Simulation summary

At the r2SCAN level, MnFe3Co2 (Cmmm) shows a volume per atom of 11.7 A^3/atom.

According to MEAM (force field), tetragonal Mn₃Fe₄ intermetallic (I4/mmm) has a lowest optical phonon frequency at Γ (imaginary shown as negative) of 113.2 cm-1.

At the LDA level, monoclinic OsHCl₆ (C2/m) shows a magnetic moment of 0.00 μB per atom.

According to N12, B at the C position (next to 2 Ta and 4 Ti) in cubic tantalum titanium carbide TaTi₃C₄ (Pm3̄m) (substituted fraction x = 1/16) (remark: doubtful) has a substitutional energy of 0.32 eV.